Calculated properties

Within LDA, platinum diarsenide (No. 15) is found to have a lowest optical phonon at the zone centre (negative if imaginary) of 62.43 cm⁻¹. Cd2PbS2Te (No. 119) (with the lattice vectors of Cd2HgS2Te) was studied in r2SCAN, where its lowest optical phonon at the zone centre (negative if imaginary) equals -39.64 cm⁻¹. HgZnCdSe3 (No. 9) (+2% strain along [010], no Poisson relaxation) was studied in HSE06, where its lowest optical phonon at the zone centre (negative if imaginary) equals 31.30 cm⁻¹. potassium fluoroselenite (No. 11) (+1.6% strain along [100], no Poisson relaxation) was studied in HSE06, where its lowest optical phonon at the zone centre (negative if imaginary) equals 43.93 cm⁻¹. Within HSE06, W2AgRh (Pmm2) is found to have a lowest optical phonon at the zone centre (negative if imaginary) of 67.15 cm⁻¹. Within PBEsol, Zr4CN3 (No. 166) (at p = 6 GPa) is found to have a lowest optical phonon at the zone centre (negative if imaginary) of 132.5 cm⁻¹. Within WC, AuAlS2 (No. 122) is found to have a lowest optical phonon at the zone centre (negative if imaginary) of -25.51 cm⁻¹. Within PBEsol, CsLiCu2Br4 (No. 23) (under uniaxial strain of -1% in the [100] direction) is found to have a lowest optical phonon at the zone centre (negative if imaginary) of 13.64 cm⁻¹, a mean electronic relative permittivity of 3.355 and a long-wavelength refractive index (mean over directions) of 1.832. MgRhCuIn (No. 47) was studied in PBEsol, where its lowest optical phonon at the zone centre (negative if imaginary) equals 72.06 cm⁻¹. MgSe (P42/mnm) (+1.6% biaxial strain in the (100) plane, other dimensions held) was studied in GAM, where its lowest optical phonon at the zone centre (negative if imaginary) equals 58.94 cm⁻¹, its mean electronic relative permittivity equals 4.365 and its long-wavelength refractive index (mean over directions) equals 2.089. Measurements on unstrained MgSe (phase not stated) find a refractive index of 2.44 (at 589 nm). Measurements on unstrained MgSe (rock-salt, Fm-3m) find an electronic permittivity of 5.95. α-gallium(II) telluride was studied in r2SCAN+D3(BJ), where its lowest optical phonon at the zone centre (negative if imaginary) equals 41.06 cm⁻¹. LaScF6 (Fm-3m) was studied in PBEsol, where its lowest optical phonon at the zone centre (negative if imaginary) equals 27.63 cm⁻¹, its mean electronic relative permittivity equals 2.118, its long-wavelength refractive index (mean over directions) equals 1.455 and its birefringence (extraordinary less ordinary index) equals 0.000. Zr5Ta (No. 189) (with the lattice vectors of Ti5Ta) was studied in r2SCAN, where its lowest optical phonon at the zone centre (negative if imaginary) equals -66.61 cm⁻¹. Within HSE06, W3Te4 (No. 176) is found to have a lowest optical phonon at the zone centre (negative if imaginary) of 52.15 cm⁻¹. Within r2SCAN, carbon (No. 227) (biaxial ε_∥ = -3%, (110) plane) is found to have a lowest optical phonon at the zone centre (negative if imaginary) of 1346 cm⁻¹, a mean electronic relative permittivity of 5.712 and a long-wavelength refractive index (mean over directions) of 2.390. Experimentally, unstrained C (diamond, Fd-3m) has an electronic permittivity of 5.66 (square of refractive index) and a refractive index of 2.417 (average index). AsSeBr (No. 156) was studied in PET-OMat-S+D3(BJ) (machine-learned potential), where its lowest optical phonon at the zone centre (negative if imaginary) equals 85.37 cm⁻¹, its mean lattice thermal conductivity at 300 K equals 3.208 W/(m K), its lattice thermal conductivity across the c axis at 300 K equals 4.541 W/(m K), its lattice thermal conductivity along the c axis at 300 K equals 0.542 W/(m K) and its mean lattice thermal conductivity at 300 K with a single isotope of each element equals 3.224 W/(m K). Within PBEsol, Zn3SeTe2 (No. 156) is found to have a lowest optical phonon at the zone centre (negative if imaginary) of 38.23 cm⁻¹. BeCd2O3 (Imm2) was studied in r2SCAN, where its lowest optical phonon at the zone centre (negative if imaginary) equals 66.30 cm⁻¹. RbMg4Sb3 (No. 123) (at p = 8 GPa) was studied in LC-ωPBE+SOC, where its lowest optical phonon at the zone centre (negative if imaginary) equals 74.26 cm⁻¹. Within Stillinger-Weber (force field), CdZn3Se2Te2 (No. 8) (biaxial ε_∥ = +1.2%, (001) plane) is found to have a lowest optical phonon at the zone centre (negative if imaginary) of 71.15 cm⁻¹. ZrNiCuAl (No. 216) ((001) in-plane biaxial strain of +1.5%, no out-of-plane cell relaxation) was studied in HSE06, where its lowest optical phonon at the zone centre (negative if imaginary) equals 108.8 cm⁻¹. Within r2SCAN, YAlF6 (No. 225) (biaxial ε_∥ = +1.5%, (001) plane) is found to have a lowest optical phonon at the zone centre (negative if imaginary) of 43.76 cm⁻¹, a mean electronic relative permittivity of 1.880, a long-wavelength refractive index (mean over directions) of 1.371 and a birefringence (extraordinary less ordinary index) of -0.002. BiSbTe5 (Cm) (-3% uniaxial strain along [010]) was studied in LDA, where its lowest optical phonon at the zone centre (negative if imaginary) equals 37.94 cm⁻¹. ordered Ge0.125Si0.875 (No. 8) ((001) in-plane biaxial strain of -2.4%, no out-of-plane cell relaxation) was studied in GFN1-xTB (tight binding), where its lowest optical phonon at the zone centre (negative if imaginary) equals 70.72 cm⁻¹. Within HSE06, Cu4Sn (I4/m) (-1.6% biaxial strain in the (001) plane) is found to have a lowest optical phonon at the zone centre (negative if imaginary) of 101.4 cm⁻¹. Ca2Zn3S4Te (No. 160) was studied in PBEsol, where its lowest optical phonon at the zone centre (negative if imaginary) equals -34.19 cm⁻¹. Within HSE06, InAl3N2As2 (P3m1) (on the lattice of GaAl3N2As2) is found to have a lowest optical phonon at the zone centre (negative if imaginary) of 44.37 cm⁻¹. Within SevenNet-l3i5 (machine-learned potential), Hg3PtSn8 (Pm-3m) is found to have a lowest optical phonon at the zone centre (negative if imaginary) of 26.78 cm⁻¹. Within r2SCAN, HgHfPd (P4/nmm) is found to have a lowest optical phonon at the zone centre (negative if imaginary) of 50.28 cm⁻¹. Within HSE06, Pt3Cd2Cu (No. 164) is found to have a lowest optical phonon at the zone centre (negative if imaginary) of 40.26 cm⁻¹. Within PBEsol, Ti7AlN2 (Fm-3m) is found to have a lowest optical phonon at the zone centre (negative if imaginary) of 97.45 cm⁻¹. SrSnF6 (P312) was studied in PBEsol, where its lowest optical phonon at the zone centre (negative if imaginary) equals 60.61 cm⁻¹, its mean electronic relative permittivity equals 2.062, its long-wavelength refractive index (mean over directions) equals 1.436 and its birefringence (extraordinary less ordinary index) equals 0.023.